First-principles data

compound & system & theory & ⁷⁵As NQCC [MHz] & N↑ − N↓ in the atom's Voronoi cell [electrons] \\
\hline
cubic gallium arsenide & platinum-on-gallium substitution, charge -2, spin 1/2, about Cs symmetry, nucleus: As with 4 Ga at 2.45 to 2.47 Å, 6.1 Å from the atom with the most spin, mean of 2 alike & PBEsol on HSE06 geometries & -12.3 & 0.025 \\